Calculated properties

Formula & Symmetry & System & Functional & Remark & Surface energy per unit area [J/m^2] \\
\hline
magnesium cadmium sulfide (Mg$_2$Cd$_3$S$_5$) & I$\bar{4}$m2 & (1 0 0)-oriented surface, 8.2 Å thick film & PET-OMat-S (machine-learned potential) & - & 0.43 \\
HgZn$_4$S$_3$Te$_2$ (11$\bar{2}$0) surface & R3m & 6.1 Å thick film & r2SCAN & - & 0.29 \\
BaAgF6 & C2/m & (010) surface, 3.8 Å film & HSE06 & doubtful: it includes the strain energy of another functional's geometry & 0.17 \\
Sr-Cu-Al compound Sr$_3$Cu$_4$Al$_2$ & C2/m & (1 1 0)-oriented surface, 16.0 Å thick film & PET-OMat-S (machine-learned potential) & - & 0.80 \\